r2SCAN+rVV10 gives the 180° (10-10) wall in R3c-structured LiTaO3 (X domain wall under a biaxial strain of +3% normal to the polar axis) (remark: not checked against measurements) a change in polarization across the domain wall of 109.7 μC/cm², an interfacial expansion normal to the DW of 0 pm and a largest Bloch-like polar displacement in the wall of 0.000 Å.
rev-vdW-DF2 gives SiH4* dissociation into SiH3* + H* on the Rh(111) surface at an acac coverage of 1.9 nm⁻² (1.57 nm² cell, acac: acetylacetonate) (remark: this method missed its lab check on clean surfaces' barriers; any barrier to entering the layer is left out; the saddle is mainly another motion than the bond's breaking) an energy of the activated complex relative to the reactant in the gas phase of -0.38 eV.
r2SCAN gives a Zn atom (bonded to 4 O at 1.96 to 2.08 Å) in amorphous 4:1:1 indium-gallium-zinc oxide (quenched structure 3, no defects) (remark: such values missed their lab check; a learned potential made the glass; the sign means little, as η is near 1) an electric quadrupole interaction constant C_Q(⁶⁷Zn) of 12.8 MHz and an asymmetry ηQ of the quadrupole coupling tensor of 0.94.
HSE06 on r2SCAN geometries gives a Zn atom (bonded to 5 O at 1.89 to 2.36 Å) in amorphous In-Ga-Zn oxide (In:Ga:Zn = 1:1:4) (defect-free, quenched sample 1) (remark: such values missed their lab check; a learned potential made the glass; the sign means little, as η is near 1) an electric quadrupole interaction constant C_Q(⁶⁷Zn) of -31.4 MHz.
ωB97M-V/C-PCM//B3LYP-D4 gives the aqueous reaction H2SO4 + Si(OH)2(OSiH3)2 → Si(OH)2(OSiH3)(OS(O)2(OH)) + SiH3(OH) (undissociated molecules at 1 mol/L in pure water, no explicit solvent) (remark: checked against only a few measurements) a free-energy change ΔG from reactants to products at 25 °C of 21.3 kJ mol⁻¹.
RPBE on PBEsol geometries predicts that Al_Ru at the prismatic ⟨a⟩ edge dislocation in Ru (P6_3/mmc, no. 194) (Burgers vector b = 1/3⟨11-20⟩, dislocation line ∥ [0001], glide plane (1-100), defect spacing along the line 8.5 Å) (remark: the same calculation in r2SCAN missed its lab check in other metals) has a defect–dislocation interaction energy, with attraction counted as positive of 0.97 eV.
r2SCAN predicts that the intrinsic-type stacking fault on the (111) plane of Si (Fd-3m, no. 227) (hole concentration 2×10²⁰ cm⁻³) has a normal displacement across the fault (positive for expansion) of 0.056 angstrom.
r2SCAN+rVV10 gives an inhibitor layer of 1-octanethiol (bound by OctSH → C8H17S* + ½ H2) on bare (100) face of TiN (1.78 nm² surface unit cell) (remark: this method missed its lab check on layers' densities and losses) a ΔE_rxn per added molecule, 3.9 → 4.5 nm⁻² of -1.78 eV and a ΔE_rxn per added molecule, 4.5 → 5 nm⁻² of -1.84 eV.
r2SCAN+rVV10 gives the band of the bend of OH bonded to Si (mixed with the motion of the slab's own bonds; Si-O stretch of OH bonded to Si; 2 modes per cell) at the reacting site before the step O-H* + InMe3 → O-InMe2* + CH4 on α-cristobalite SiO2(101) with a single-silanol density of 4.9 nm⁻² (1.6 nm² supercell) a relative contribution of the named vibration to the band of 54 %.
r2SCAN+rVV10//rev-vdW-DF2 gives the reaction RuCp2* → Ru(Cp)* + (Cp)* on Al-terminated RuAl(100) (remark: this method puts whole depositions too far uphill) an energy change of the surface reaction, each species adsorbed on its own of -1.60 eV.
r2SCAN on PBEsol geometries gives antisite mixing between the sublattices of Re2Al (I4/mmm, no. 139) (S_LRO = 0.74, versus 1 for the ordered crystal and 0 for random site occupancy) (remark: a cell changed shape, which a film might not allow) an approx. Al share of PDOS(EF) of 1 % and an approx. Re share of PDOS(EF) of 99 %.
r2SCAN with HSE06 band edges gives an Y dopant on a Ge site (Y_Ge) in zinc-blende Ge0.5Si0.5 (remark: not converged with the cell's size; such peaks were too low in GaN; this method missed its lab check on levels) a vertical emission energy for radiative electron capture by the 0 state of 0.56 eV.
PBEsol ΔSCF on r2SCAN+rVV10 geometries gives a surface Al atom (bonded to 5 O, and to O of the adsorbate; 2.0 Å below the adsorbate-free surface's top heavy atom) beside intact adsorbed SiMe3(OH) on amorphous Al2O3 surface at a coverage of 7.2 OH per nm² (adsorbed at an areal density of 0.90/nm²) (remark: its lab check passed, but had no case like this; one small patch, and a learned potential made the glass; the surface is metastable, as it has a lower form) an Al 2p3/2 CLS relative to the substrate component of 0.74 eV.
optB88-vdW//rev-vdW-DF2 predicts that *SiF2I2 → *SiF2I + *I on the Co/Si-terminated CoSi(100) facet (remark: the same calculation in rev-vdW-DF2 missed its lab check) has an activation energy from the adsorbed reactant of 0.10 eV and an energy of the activated complex relative to the reactant in the gas phase of -1.19 eV.
PBEsol predicts that rocksalt MgO with 4 Mg replaced by Be in a supercell of 16 formula units (one special quasirandom structure, (111) film biaxially strained by -2%, space group P1, pseudocubic a ≤ b ≤ c) (remark: the same calculation in r2SCAN+rVV10 missed its lab check; for one orientation of the dopants; r2SCAN+rVV10 missed a lab check of how strain shifts anatase's soft mode) has a soft TO mode frequency for E ∥ a of 404 cm-1, a soft-mode frequency ωs in the b direction of 404 cm-1, a soft-mode frequency (E ∥ c) of 417 cm-1, a fraction of the a-axis ionic permittivity due to the soft mode of 0.08, a b-axis soft-mode contribution normalized to the b-axis ionic dielectric constant of 0.16 and a fraction of the c-axis ionic permittivity due to the soft mode of 0.13.
rev-vdW-DF2 gives subsurface interstitial N under the Si-terminated TaSi2(10-12) surface (1.0 N atoms/nm², most stable site 2.15 to 4.3 Å deep) a Δr_max (host atoms) of 0.75 angstrom and a strain energy in the host matrix of 0.98 eV.